Calculated properties

An O atom (bonded to 1 In, 2 Ga and 1 Zn; 3.86 Å from the defect) at an O vacancy holding one H (charge +1; as H on metal; the missing O was bonded to 2 Ga and 2 Zn; nearest metals Zn at 1.7 Å, Ga at 1.7 Å, Ga at 2.3 Å, Zn at 2.6 Å and Zn at 3.6 Å) in amorphous-phase InGaZnO4 was studied in LAK on r2SCAN geometries (remark: such values missed their lab check; a learned potential made the glass), where its ¹⁷O QCC (C_Q) equals 3.54 MHz.